Simulation summary

We ran DFT-PBEsol on Pb3CGe2 (space group No. 119) and found that its lowest optical phonon at the zone centre (negative if imaginary) is 23.97 cm⁻¹.
We ran PET-OMat-S (machine-learned potential) on BeMg4SSe4 (space group R3m) and found that its lowest optical phonon at the zone centre (negative if imaginary) is 33.82 cm⁻¹.
When intermetallic Zr4CdGa (space group No. 97) (-2% [110] uniaxial strain) is calculated with DFT-HSE06, the lowest optical phonon at the zone centre (negative if imaginary) is 97.34 cm⁻¹.
We ran HSE06+D3 on SeO2 (selenium dioxide) (space group No. 26) (+3% uniaxial deformation along [010], cell otherwise fixed) and found that its lowest optical phonon at the zone centre (negative if imaginary) is 33.18 cm⁻¹.
When Rb4H4TeS3 (space group No. 8) is calculated with DFT-r2SCAN, the lowest optical phonon at the zone centre (negative if imaginary) is 31.60 cm⁻¹, the mean electronic relative permittivity is 3.379 and the long-wavelength refractive index (mean over directions) is 1.838.
We ran DFT-PBEsol on the palladium platinum fluoride PdPtF6 (space group No. 148) and found that its lowest optical phonon at the zone centre (negative if imaginary) is 96.07 cm⁻¹.
When MgAg2SnSe4 (space group I-42m) is calculated with DFT-r2SCAN, the lowest optical phonon at the zone centre (negative if imaginary) is 35.07 cm⁻¹, the mean lattice thermal conductivity at 300 K is 0.817 W/(m K), the lattice thermal conductivity across the c axis at 300 K is 0.894 W/(m K), the lattice thermal conductivity along the c axis at 300 K is 0.663 W/(m K) and the mean lattice thermal conductivity at 300 K with a single isotope of each element is 0.823 W/(m K).
We ran DFT-HSE06 on the cadmium magnesium selenide Cd3MgSe4 (space group No. 160) and found that its lowest optical phonon at the zone centre (negative if imaginary) is 30.01 cm⁻¹.
When MgCd2ZnS4 (space group Pm) is calculated with SevenNet-0 (machine-learned potential), the lowest optical phonon at the zone centre (negative if imaginary) is 48.96 cm⁻¹.
We ran rVV10 on ZrTiS3Se (space group No. 8) and found that its lowest optical phonon at the zone centre (negative if imaginary) is -47.05 cm⁻¹.
When InGeGaTe3 (space group No. 107) is calculated with PET-OMat-S (machine-learned potential), the lowest optical phonon at the zone centre (negative if imaginary) is -61.14 cm⁻¹.
We ran SevenNet-0 (machine-learned potential) on intermetallic PtPd2 (space group No. 164) (biaxially strained by +2% in the (0001) plane) and found that its lowest optical phonon at the zone centre (negative if imaginary) is 63.90 cm⁻¹.
We ran DFT-r2SCAN on the titanium cobalt germanide TiCo2Ge (space group No. 225) (+2% (110) biaxial strain, out-of-plane dimension fixed) and found that its lowest optical phonon at the zone centre (negative if imaginary) is 191.2 cm⁻¹.
We ran DFT (LDA) on NiCuTe (space group F-43m) and found that its lowest optical phonon at the zone centre (negative if imaginary) is 126.8 cm⁻¹.
We ran AM05 on intermetallic Ca2Mg3Al (space group No. 166) and found that its lowest optical phonon at the zone centre (negative if imaginary) is 129.4 cm⁻¹.
When intermetallic La2FeSn (space group No. 160) is calculated with DFT-HSE06 (remark: not the ground state; doubtful: it relaxed to a cell whose proportions differ from the given one's by over 8%), the lowest optical phonon at the zone centre (negative if imaginary) is 66.82 cm⁻¹.
When AlGaNP (space group No. 160) (biaxially strained by -1% in the (0001) plane) is calculated with DFT-PBEsol, the lowest optical phonon at the zone centre (negative if imaginary) is 115.4 cm⁻¹.
When PtCo2Pd (space group P4mm) is calculated with DFT-r2SCAN (remark: doubtful: it relaxed to a cell whose proportions differ from the given one's by over 8%), the lowest optical phonon at the zone centre (negative if imaginary) is 99.80 cm⁻¹.
We ran DFT-PBEsol on the silver gallium aluminum sulfide AgGa4AlS8 (space group No. 111) and found that its lowest optical phonon at the zone centre (negative if imaginary) is 50.29 cm⁻¹, its mean electronic relative permittivity is 6.377 and its long-wavelength refractive index (mean over directions) is 2.525.
When intermetallic Sc2NiAl (space group No. 123) is calculated with MACE-MPA-0 (machine-learned potential), the lowest optical phonon at the zone centre (negative if imaginary) is 99.91 cm⁻¹.
When TlNa2PSe4 (space group No. 121) is calculated with AM05, the lowest optical phonon at the zone centre (negative if imaginary) is -38.43 cm⁻¹.
When the lithium gold silicide LiAuSi2 (space group No. 187) is calculated with PET-MAD-S 1.6 (machine-learned potential), the lowest optical phonon at the zone centre (negative if imaginary) is 19.87 cm⁻¹.
When the zinc tantalum niobium nitride Zn4TaNbN6 (space group No. 5) is calculated with DFT-r2SCAN, the lowest optical phonon at the zone centre (negative if imaginary) is 77.33 cm⁻¹, the mean electronic relative permittivity is 7.049 and the long-wavelength refractive index (mean over directions) is 2.655.
When Ba2PbSnSe3S (space group Pm) (+1% uniaxial strain along [001]) is calculated with DFT-PBEsol, the lowest optical phonon at the zone centre (negative if imaginary) is 34.65 cm⁻¹.
We ran vdW-DF3-opt1 on alpha-nitrogen (N) (pressure: 2 GPa) (remark: doubtful: the result may have an error that comes from the set-up or the analysis) and found that its lowest optical phonon at the zone centre (negative if imaginary) is 24.36 cm⁻¹.
We ran DFT-HSE06 on intermetallic MoNi2Al (space group No. 123) (applied [110]–[001] shear of +4.5%) and found that its lowest optical phonon at the zone centre (negative if imaginary) is 149.8 cm⁻¹.
When intermetallic Nb8Hf (space group No. 139) is calculated with DFT-PBEsol, the lowest optical phonon at the zone centre (negative if imaginary) is 91.12 cm⁻¹.
We ran DFT-r2SCAN on RbBrCl2 (space group R-3m) and found that its lowest optical phonon at the zone centre (negative if imaginary) is 60.75 cm⁻¹.
We ran DFT-r2SCAN on KSiO2H (space group No. 63) (at the lattice parameters of KCO2H) and found that its lowest optical phonon at the zone centre (negative if imaginary) is -464.1 cm⁻¹, its mean electronic relative permittivity is 2.787 and its long-wavelength refractive index (mean over directions) is 1.669.
When intermetallic SrPtCuZn (space group No. 160) (+2.4% [1-100] uniaxial strain) is calculated with DFT-r2SCAN, the lowest optical phonon at the zone centre (negative if imaginary) is 64.99 cm⁻¹.
We ran EAM (force field) on intermetallic Ag5Al (space group No. 123) (-0.75% [100] uniaxial strain) and found that its lowest optical phonon at the zone centre (negative if imaginary) is 50.88 cm⁻¹.
We ran DFT-PBEsol on intermetallic Sr4Sc4In3Ga (space group No. 107) (-2% [110] uniaxial strain) and found that its lowest optical phonon at the zone centre (negative if imaginary) is 60.78 cm⁻¹.